Calculated properties

| compound | symmetry | case | functional | remark | result |
|---|---|---|---|---|---|
| Zr3Al | Pm-3m | - | r2SCAN + Boltzmann transport | this method missed its lab check | electron-phonon resistivity ρ<sub>e</sub>-ph at T = 295 K 35.9 uOhm cm; electron-phonon resistivity ρ<sub>e</sub>-ph at T = 373 K 46.3 uOhm cm; electron-phonon resistivity ρ<sub>e</sub>-ph at T = 673 K 86.3 uOhm cm |
| gaseous Bi(OMe) | - | name: methoxobismuth | ωB97X-D3(BJ) | - | Bi-O internuclear distance 2.060 angstrom |
| BCl3 adsorbed on α-cristobalite SiO2(101) with 4.9 single silanols per nm² | - | coverage 0.61 per nm², intact | HSE06-D3//r2SCAN+rVV10 | the same calculation in r2SCAN+rVV10 missed its lab check | adsorption energy (negative if bound) -0.74 eV |
| F-terminated Si<sub>0.5</sub>Ge<sub>0.5</sub>(100)-(2×1) with one F per dimer atom | - | etch step (*GeF)(*Si)2SiF + HF(g) → (*Si)2SiF2 + *GeHF (HF breaking the Si-Ge dimer bond), silicon atom with starting bonds of 1.60 Å to fluorine, 2.35 and 2.36 Å to silicon and 2.47 Å to germanium, losing the 2.47 Å bond, 1.22 nm² simulation cell | rev-vdW-DF2//r2SCAN+rVV10 | r2SCAN+rVV10 missed its lab check on barriers; one random arrangement of the alloy | activation energy from the adsorbed state 1.20 eV; E<sub>TS</sub> (relative to separated reactants) 0.78 eV; ΔE‡_rev 2.32 eV |
| free pair of neutral strontium and iridium atoms | - | lowest state found, E<sub>int</sub>/V<sub>nn</sub>, with V<sub>nn</sub> the nuclear repulsion energy | scalar-relativistic r2SCAN | not checked against measurements | screening function Φ(R = 0.8 Å) 0.0118; screening function Φ(R = 0.9 Å) 0.00805; screening function Φ(R = 1 Å) 0.00545 |
| clean W(110) surface | - | MoCl5 adsorbed on a full inhibitor layer of butyl(dimethylamino)dimethylsilane (bound by SiMe2(nBu)(NMe2) → SiC8H20N* + ½ H2; 2.0 per nm²), 1.48 nm² supercell | optB88-vdW//r2SCAN+rVV10 | not checked against measurements; its electronic state is in doubt; the inhibitors move aside, over an unknown barrier | molecular ΔE<sub>ads</sub> (negative for binding) -5.31 eV |
| gaseous NFCl2⁺ | - | doublet, cation of: dichlorofluoroamine | ωB97X-D3(BJ) | - | Hirshfeld charge on N 0.16 e; Hirshfeld charge on F 0.10 e; Hirshfeld (stockholder) charge of each Cl atom 0.37 e; Hirshfeld spin on N 0.51; Hirshfeld spin on F 0.10; Hirshfeld spin population per Cl atom 0.20 |
| gas-phase reaction Cr(tfac)3 → Cr(tfac)2 + tfac | - | tfac: trifluoroacetylacetonato | PBE0-D3(BJ) | not checked against measurements | bond dissociation energy at 298 K (as an enthalpy) 313.7 kJ/mol; ΔrS(298 K, 1 bar) 223 J/(mol K) |
| orthorhombic SrAu<sub>3</sub>In<sub>3</sub> | Pmmn | r2SCAN-relaxed structure, a < b < c | PBEsol + Boltzmann transport with a constant mean free path | the same calculation in r2SCAN missed its lab check; a component's sign depends on the scattering that is assumed | initial slope dρ_H/dB of the ordinary Hall resistivity for B ∥ a at 295 K (negative if electron-like) 0.758 ×10⁻¹⁰ m³/C; ordinary low-field Hall coefficient R<sub>H</sub> for B ∥ b at 295 K (negative for electrons) 1.59 ×10⁻¹⁰ m³/C; R<sub>H</sub> (ordinary, B → 0, B ∥ c, T = 295 K, negative if electron-like) 1.30 ×10⁻¹⁰ m³/C; directionally averaged low-field Hall coefficient R<sub>0</sub> at T = 295 K 1.21 ×10⁻¹⁰ m³/C |
| Mo adatom on pseudomorphic 2 ML Cu/Ir(111) | - | - | r2SCAN+rVV10 | this method missed its lab check on metal adatoms; the adatom is metastable, as it's lower once it enters or rearranges the surface; functionals disagree on its spin; the added element's arrangement is assumed | energy of adsorption from the free atom (negative for stable adsorption) -2.523 eV |
| amorphous In-Zn oxide (In:Zn = 1:3) | - | defect-free | LAK on r2SCAN geometries | such values missed their lab check, which had only other elements; a learned potential made the glass | ¹¹⁵In ⟨abs(C_Q)⟩ (mean over 4 quenched cells) 187 MHz; mean absolute ¹¹⁵In quadrupolar coupling constant C_Q (minimum of 4 quenched samples) 178 MHz; mean absolute C_Q(¹¹⁵In), max. of 4 quenched samples 198 MHz; scatter (1σ) of the mean size of the quadrupole coupling C_Q of ¹¹⁵In (over 4 quenched samples) 9 MHz |
| orthorhombic YPdZn | Pnma | relaxed using the r2SCAN functional, b the shortest axis and c the longest | HSE06 + Boltzmann transport with a constant mean free path | not checked against measurements | transverse orbital magnetoresistance ratio averaged over three axes for field times mean free path of 100 T nm 2.0 %; transverse orbital magnetoresistance ratio averaged over three axes for field times mean free path of 1000 T nm 48 %; longitudinal orbital MR (three-axis average, field × mean free path = 100 T nm) 0.94 %; longitudinal orbital MR (three-axis average, field × mean free path = 1000 T nm) 18 % |
| amorphous Si<sub>3</sub>N<sub>4</sub> with surface densities of 4.3 NH<sub>2</sub> and 4.3 NH per nm² | - | reaction N-H* + MoO2Br2 → N-MoO2Br* + HBr at a full inhibitor layer of acetylacetone (enol) (bound by Hacac + NH2* → C5H7O2* + NH3; 3.4 per nm²), 1.16 nm² surface unit cell, gas-phase pressure of 10 Pa | transition-state theory on r2SCAN+rVV10 | not checked against measurements; a higher saddle may lie on the way; an unconfirmed saddle; its edge-sharing tetrahedra may be unusually reactive; one patch of a glass that a learned potential made; the slab has a lower form; with estimated vibrations | Arrhenius activation energy of the reaction from the adsorbed state at 400 °C 2.43 eV; log10 of the frequency factor for reaction of the adsorbed molecule in s⁻¹ at 400 °C 13.2; log10 of the rate constant from the adsorbed state in s⁻¹ at 400 °C -5.0; log10 of the probability of reaction per gas-surface collision at 400 °C -15.0 |
| SiBr<sub>3</sub>Cl adsorbate on a Mo/Si-terminated (110) slab of tetragonal MoSi<sub>2</sub> | - | - | detailed balance with unit sticking on optB88-vdW//rev-vdW-DF2 | the same calculation in rev-vdW-DF2 missed its lab check on binding energies | log10 k<sub>des</sub>(200 °C) in s⁻¹ -9.2; log10 k<sub>des</sub>(300 °C) in s⁻¹ -4.7; log10 k<sub>des</sub>(400 °C) in s⁻¹ -1.6 |
| reaction Mo((CH3)3CN)2Cl2* + Al* → Mo((CH3)3CN)2Cl* + AlCl* on Mo(110) | - | - | RPBE//rev-vdW-DF2 | this method puts whole depositions too far uphill | ΔE of reaction with adsorbates at infinite separation -0.18 eV |
| non-crystalline La<sub>2</sub>Si<sub>2</sub>O<sub>7</sub> | - | reaction Si-O + H2O → Si-OH + H-O of one molecule with one Si-O bond, one reaction site chosen for a low transition state: 1.59 Å bond, attacked Si 4-fold coordinated by O, leaving O linked to 1 Si and 2 La, making angles of 105° and 141° with the bond | r2SCAN+rVV10 | not checked against measurements; a learned potential made the glass; other bonds change too; the search is unsure in glasses with a metal | initial-state energy (molecule next to the bond) referenced to the free gas and the bare glass -0.69 eV |